Simulation summary

crystal & method & result \\
\hline
O2 on V(110) at -4.8% strain, with oxygen at 3/4 ML & HSE06 (VASP) & O2 dissociation barrier 0.17 eV; O2 dissociative adsorption energy -5.13 eV; work function before O2 arrives 6.12 eV \\
substitutional gallium impurity at the a-Ti$_{0.50}$(Si,Ge)0.50-on-Si$_{0.5}$Ge$_{0.5}$ contact (sample 14, atomic plane 4, Si site 1, first shell of 2 Ge and 2 Si) & DFT-r2SCAN & volume added by the dopant 1.12 Å³; energy left once the dopant is taken out 0.00082 eV; volume change left once the dopant is taken out, in size 0.20 Å³ \\
reaction between H$_2$FSi-OSiH$_3$ and HF & OrbMol (a learned potential, on PBE0 structures) & barrier 0.602 eV; reaction energy -0.168 eV \\
O hopping along Si⁴⁺-O-Si⁴⁺ in amorphous SiO2, model D (across 40: Si-O-Si 142°) & DFT-HSE06 & energy change in the hop 0.000490 eV; migration barrier 1.65 eV \\